When Al4PAs3 (space group Pmm2) is calculated with PBEsol, the speed of sound (shear waves, polycrystal) is 3.517 km/s and the θ_D from the mean sound velocity is 412.6 K.
We ran PBEsol on NbMo2 (space group Fmmm) and found that its speed of sound (shear waves, polycrystal) is 3.256 km/s and its θ_D from the mean sound velocity is 431.3 K.
We ran PET-MAD-S 1.6 (machine-learned potential) on ordered Cs0.25K0.75F (space group Pm-3m) and found that its speed of sound (shear waves, polycrystal) is 2.333 km/s and its θ_D from the mean sound velocity is 278.7 K.
When AlAs2Ga2P (space group I-4m2) is calculated with PBEsol, the speed of sound (shear waves, polycrystal) is 3.179 km/s and the θ_D from the mean sound velocity is 375.9 K.
We ran bond-order (force field) on ordered CdTe0.125Se0.875 (space group P3m1) and found that its speed of sound (shear waves, polycrystal) is 1.760 km/s and its θ_D from the mean sound velocity is 193.1 K.
We ran PBEsol on ordered Cd0.4Hg0.4Zn0.2S (space group Imm2) and found that its speed of sound (shear waves, polycrystal) is 1.786 km/s and its θ_D from the mean sound velocity is 208.1 K.
We ran PET-OMat-S (machine-learned potential) on ordered CsBr0.75Cl0.25 (space group Im-3m) and found that its speed of sound (shear waves, polycrystal) is 1.282 km/s and its θ_D from the mean sound velocity is 123.1 K.
We ran SevenNet-l3i5 (machine-learned potential) on AsO8PY2 (space group I-4m2) and found that its speed of sound (shear waves, polycrystal) is 3.478 km/s and its θ_D from the mean sound velocity is 492.9 K.
We ran MACE-MPA-0+D3(BJ) (machine-learned potential) on Sr4MgZnB4O12 (space group C2/m) and found that its speed of sound (shear waves, polycrystal) is 3.434 km/s and its θ_D from the mean sound velocity is 504.5 K.
When Co3IrMn4Si4 (space group Pm) is calculated with PET-OMat-S (machine-learned potential), the speed of sound (shear waves, polycrystal) is 3.221 km/s and the θ_D from the mean sound velocity is 460.8 K.
When Co3Fe2NiO8 (space group R-3m) is calculated with PET-OMat-S (machine-learned potential), the speed of sound (shear waves, polycrystal) is 3.813 km/s and the θ_D from the mean sound velocity is 588.2 K.
When ordered Mg0.25Cd0.5Zn0.25Te0.75S0.25 (space group P1) is calculated with PET-OMat-S (machine-learned potential), the speed of sound (shear waves, polycrystal) is 1.824 km/s and the θ_D from the mean sound velocity is 193.3 K.
We ran GFN1-xTB (tight binding) on Al3AsP2 (space group Cm) and found that its speed of sound (shear waves, polycrystal) is 3.506 km/s and its θ_D from the mean sound velocity is 418.9 K.
When ordered CuI0.25Br0.75 (space group P-43m) is calculated with PET-MAD-S 1.6 (machine-learned potential), the speed of sound (shear waves, polycrystal) is 1.478 km/s and the θ_D from the mean sound velocity is 173.2 K.
When Cs4Sn3PbI12 (space group Pm) is calculated with PET-OMat-S (machine-learned potential), the speed of sound (shear waves, polycrystal) is 1.000 km/s and the θ_D from the mean sound velocity is 91.64 K.
When Cd4SnSiO8 (space group F-43m) is calculated with SevenNet-l3i5 (machine-learned potential), the speed of sound (shear waves, polycrystal) is 2.252 km/s and the θ_D from the mean sound velocity is 318.8 K.
We ran MACE-MPA-0 (machine-learned potential) on ordered Ta0.25Nb0.75Cr2 (space group P3m1) and found that its speed of sound (shear waves, polycrystal) is 2.792 km/s and its θ_D from the mean sound velocity is 387.3 K.
When ordered ZnSe0.25Te0.125S0.625 (space group Pm) is calculated with Stillinger-Weber (force field), the speed of sound (shear waves, polycrystal) is 2.710 km/s and the θ_D from the mean sound velocity is 323.4 K.
We ran LDA on CsK3Cl4 (space group Im-3m) and found that its speed of sound (shear waves, polycrystal) is 2.227 km/s and its θ_D from the mean sound velocity is 248.1 K.
When TaNb3PN3 (space group Pm) is calculated with PET-OMat-S (machine-learned potential), the speed of sound (shear waves, polycrystal) is 4.180 km/s and the θ_D from the mean sound velocity is 598.0 K.
When Al2InO6Sc (space group R3) is calculated with MACE-MPA-0 (machine-learned potential), the speed of sound (shear waves, polycrystal) is 4.401 km/s and the θ_D from the mean sound velocity is 669.4 K.
We ran PBEsol on ordered Na0.5Li0.5Ta0.5Nb0.5O3 (space group R3) and found that its speed of sound (shear waves, polycrystal) is 3.461 km/s and its θ_D from the mean sound velocity is 509.5 K.
We ran MACE-MPA-0 (machine-learned potential) on GeIn2O7Si (space group Cm) and found that its speed of sound (shear waves, polycrystal) is 3.171 km/s and its θ_D from the mean sound velocity is 450.4 K.
When WSO6 (space group R-3) is calculated with LDA, the speed of sound (shear waves, polycrystal) is 4.708 km/s and the θ_D from the mean sound velocity is 721.1 K.